Calculated properties

1. MgCdO2 (space group Pmmn): HSE06 electronic permittivity 4.01, refractive index 2.00, birefringence 0.082, reflectance below the gap 0.112, electronic polarisability 5.39 Å³ per formula unit
2. CaGeSe2 (space group Pm): r²SCAN and r²SCAN+rVV10 electronic permittivity 10.8, ionic permittivity 19.5, refractive index 3.28, birefringence 0.657, reflectance below the gap 0.284, electronic polarisability 18.3 Å³ per formula unit
3. BeHg3Te4 (space group P-43m): r²SCAN and r²SCAN+rVV10 electronic permittivity 11.6, ionic permittivity 7.23, refractive index 3.40, birefringence 0.000, reflectance below the gap 0.298, electronic polarisability 46.4 Å³ per formula unit
4. AgBaO8W2 (space group P-1): HSE06 electronic permittivity 4.62, refractive index 2.15, birefringence 0.635, reflectance below the gap 0.133, electronic polarisability 23.9 Å³ per formula unit